CeNiGe in P63/mmc, (11-24) slab | r²SCAN | surface energy: 1.28 J/m²
BeGeN2 in Pna21 | r²SCAN+rVV10 | volume: 9.1 Å³ per atom
TiGeSi in C2/c, (010) slab | r²SCAN | surface energy: 1.43 J/m²
Ca2Ga2O5 in Ima2, Ni-for-Ga substitution | the study of a defect (r²SCAN, against HSE06's band edges) | defect's formation energy in mid-gap, under the growth that favours it: 0.03 eV | defect's formation energy in mid-gap on its cheapest site, under the growth that favours it: 0.03 eV
La6Rh3Ir in P21/m | r²SCAN+rVV10 | volume: 27.8 Å³ per atom
Mg2Cd2TeSe3 in C2 | r²SCAN+rVV10 | density: 4.61 g/cm³ | energy above competing phases: 49 meV/atom | cohesive energy: 3.11 eV/atom
SiTe (silicon monotelluride) in Pnma | r²SCAN+D4 | bulk modulus: 21 GPa
Ce3FeC3 in Cmcm, (112) slab | r²SCAN | work function: 2.44 eV
Ce2NBr in R-3m | r²SCAN | surface energy of the lowest termination of the easiest face: 0.34 J/m² | work function of the lowest termination of the easiest face: 4.67 eV
alpha-silicon nitride, Sc-for-Si substitution | r²SCAN, against HSE06's band edges | defect's donor level, below the conduction-band bottom: 5.24 eV | defect's acceptor level, above the valence-band top: 0.89 eV | defect's deepest level, from the nearer band edge: 0.89 eV | peak of the defect's emission: 4.64 eV | defect's classical barrier to capture: 7.89 eV
MgHg2CdS4 in I-42m, (001) slab | r²SCAN | surface energy: 0.23 J/m²
La3VO6 in Cmc21 | r²SCAN+U (remark: the magnetic order is undecided) | net magnetic moment: 0.20 μB per atom
tetragonal strontium nickel tungstate, neutral Ni vacancy, Ni-rich regime | r²SCAN+U | formation energy: 4.82 eV
SrInBi2 in P4/mmm | r²SCAN+rVV10 | bulk modulus: 42 GPa
Li2SiOS2 in Cmc21 | HSE06 | calculated band gap: 4.79 eV
CuIn2PSe2 in I-4m2 | HSE06 | calculated band gap: 0.78 eV
ScZr5N4 in C2/m, dilute Rh solute | r²SCAN | heat of solution of Rh: 1.57 eV | heat of solution of Rh at saturation: 3.16 eV | change of volume by one atom of Rh: -7.5 Å³
ZrNbCCl in R3m | r²SCAN | density: 5.99 g/cm³ | cohesive energy: 6.19 eV/atom | states at Fermi level: 0.28 per eV per atom
TlTbSe2 in R-3m | HSE06 (remark: 4f levels left out) | calculated least direct gap: 2.51 eV
GdAl2Ge2 in P-3m1, (10-13) slab | r²SCAN | work function: 4.10 eV
Zr2Zn3Al in R-3m, (0001) slab | r²SCAN (remark: on the Zr side of (0001), C next to Zr, H to Al and Zr) | energy of CH4's fragments side by side in r2SCAN: -0.05 eV
La4Sb3S in R-3m | r²SCAN | calculated band gap: 0.00 eV
kawazulite (Bi2Te2Se), Ag interstitial | a hydrogen-like model (on r²SCAN+rVV10's band mass) (remark: a hydrogen-like estimate) | defect's donor level, below the conduction-band bottom: 0.00 eV | defect's deepest level, from the nearer band edge: 0.00 eV
Sr4Sn3O10 in I4/mmm | r²SCAN | formation energy: -2.53 eV per atom